Simulation summary

LDA gives an isolated sheet of Nb3Te2 (I4/mmm) (thickness 1 layer) a work function φ of 4.1 eV.